Simulation summary

| Compound | System | Theory | Remark | Result |
|---|---|---|---|---|
| slab model of the monoclinic HfO2 (110) surface (P21/c, free-standing, 8 cation layers) | 38 Å² surface cell, 1 HCl added to each of the top and bottom faces | one-shot HSE06 on r2SCAN+rVV10 orbitals and geometries | not checked against measurements; sensitive to the arrangement of H; the k-mesh can miss a band edge | electron affinity (from the bulk band edge, mean of both faces) 3.17 eV |
| slab model of the tetragonal ZrO2 (110) surface (P42/nmc, free-standing, 6 cation layers) | Miller indices referred to a 3.6 × 3.6 × 5.2 Å cell, 2 H2O adsorbed per 26 Å² surface cell on each side | r2SCAN+rVV10 | not checked against measurements; sensitive to the arrangement of H; the k-mesh can miss a band edge | electron affinity (from the bulk band edge, mean of both faces) 1.52 eV |
| a free-standing (111) film of 5 cation layers cut from non-polar orthorhombic (Pbcn) Hf0.5Zr0.5O2 | indexed on a 4.9 × 5.7 × 5.2 Å cell, Hf and Zr in alternate planes, bare | one-shot HSE06 on r2SCAN+rVV10 orbitals and geometries | not checked against measurements; it may have no barrier to the lower form; only metastable; the k-mesh can miss a band edge | electron affinity (from the bulk band edge, face with the higher vacuum level) 2.17 eV; electron affinity (from the bulk band edge, face with the lower vacuum level) 2.01 eV |